GGA-PBEsol gives Lu4P2O3 (P-6m2) a volume of 16.4 Å3/atom. HSE06@PBE gives ordered Ge0.25Si0.75O2 (Cmmm) ((001)-plane biaxial strain: +0.5%) a theoretical direct band gap of 5.862 eV. PBE+D3(BJ) predicts that ZrMoS4 (P-6m2) (-2.4% biaxial strain in the (0001) plane) has a strain energy per atom of 16.37 meV/atom and an average of the two in-plane principal stresses (tension taken as positive) of -5.885 GPa. GGA-PBE predicts that Hf2Zr2NbN5 (R-3m) has a theoretical energy gap of 0.00 eV. GGA-PBEsol gives BeCdNCl (P3m1) (at 10 GPa) a volume of 14.9 Å3/atom. optB86b-vdW predicts that rock-salt ZrN (Fm-3m) (uniaxial [001] strain of -2.4%) has a theoretical energy gap of 0.00 eV. When unstrained ZrN (NaCl type, Fm-3m) is measured, the band gap is 0 eV (a metal, no gap). GGA-PBE predicts that Hf2TiSiO8 (Cmm2) ((100)-plane biaxial strain: +1%) has a theoretical direct band gap of 2.171 eV. rSCAN predicts that RhCo (Pm-3m) (remark: doubtful: it includes the strain energy of another functional's geometry) has a relative energy vs. the P-6m2 polymorph of -9.03 meV/atom. GGA-PBE gives a nanosheet of InGaSSe (+2.4% in-plane uniaxial strain perpendicular to the shortest lattice vector) a theoretical energy gap of 1.25 eV. GGA-PBE predicts that Sc9WCo3P (P63/mmc) has a theoretical Eg sampled on the k-grid (possibly larger than the full-zone gap, set to 0 when less than 0.1 eV) of 0.00 eV. PET-OMat-S (machine-learned potential) gives TaNbC2 (R-3m) (at 1.5 GPa) (remark: without LO-TO splitting) a highest phonon wavenumber at q = 0 (without LO–TO splitting) of 657 cm^-1. r²SCAN predicts that Li2Sr6SbAsO12 (R-3) ((11-20)-plane biaxial strain: +0.8%) has a volume of 13.7 Å3/atom.